First-principles data

Ta$_{6}$HfRu (space group Cmmm, #65) by PBEsol → average volume per atom 17 Å³/atom
Al$_{3}$B$_{3}$N$_{4}$As$_{2}$ (space group P3m1, #156) by r2SCAN+rVV10 (remark: doubtful: the average over energy may be far from the value at the Fermi level itself, and can even change the other way) → DOS near E$_{F}$ (about ±0.4 eV) 0.092 states/eV per atom
Zr$_{2}$CrMnCo$_{2}$ (space group Cmcm, #63) by PET-OMat-S (machine-learned potential) → isotropic shear modulus μ (Hill approximation) 58.91 GPa, E$_{VRH}$ 155.8 GPa, VRH Poisson's ratio 0.322, longitudinal sound velocity v$_{l}$ (polycrystalline) 5.333 km s⁻¹, S-wave velocity of the polycrystalline material 2.732 km s⁻¹, Debye temperature (elastic) 375.6 K
ordered SnS$_{1.5}$Te$_{0.25}$Se$_{0.25}$ (space group Pm, #6), keeping the W$_{4}$S$_{6}$TeSe lattice by r2SCAN+D3(BJ) → DOS near E$_{F}$ (about ±0.4 eV) 0.326 states/eV per atom